{"compound": "second TS in the aqueous Si-O bond-breaking reaction between HF and the Si(OSiH3)3-OSiH3 cluster model of SiO2", "system": "3 further explicit waters, etchant at 1 mol/L, associative path; at this point: H transfer", "method": "ωB97M-V/SMD//B3LYP-D4", "Wiberg bond index (WBI) for the Si-O bond to the departing group": 0.43, "intrinsic atomic orbital (IAO) charge on the Si center [e]": 1.90, "IAO atomic charge on the departing O atom [e]": -0.92}
{"compound": "single Bi atom on freestanding 1H-WS2 monolayer with two adjacent S column vacancies (four S atoms missing)", "system": "adatom at its adsorption site, supercell with 77 sheet atoms", "method": "HSE06+rVV10 on r2SCAN+rVV10 geometries", "highest occupied molecular orbital (HOMO) energy with respect to the vacuum on the atom's side of the sheet [eV]": -5.77, "LUMO energy relative to the vacuum level on the atom's side [eV]": -5.06}
{"compound": "clean Si-Co-Si trilayer-terminated CoSi2(111)", "system": "O atom (bonded to H and C, and to Si of the surface) of intact adsorbed EtOH, adsorbed at an areal density of 0.91/nm²", "method": "r2SCAN ΔSCF on r2SCAN+rVV10 geometries", "remark": "not checked against measurements", "core-level O 1s binding-energy shift (relative to O bonded to H and C in gaseous EtOH, after adding the adsorbate-free surface's work function) [eV]": 0.68, "initial-state part of the O 1s shift (relative to O bonded to H and C in gaseous EtOH, after adding the adsorbate-free surface's work function) [eV]": 3.91, "final-state (screening) part of the O 1s shift (relative to O bonded to H and C in gaseous EtOH, after adding the adsorbate-free surface's work function) [eV]": -3.23}
{"compound": "CH adsorbed on W(110)", "system": "slab area 1.14 × 10⁻¹⁴ cm² per cell", "method": "optB88-vdW//rev-vdW-DF2", "remark": "at best metastable in rev-vdW-DF2; lies above a mixture of thinner and denser layers in rev-vdW-DF2", "ΔE_f per adsorbate at 11.4 nm^-2 vs. CH4(g) and H2(g), mean [eV]": 0.68}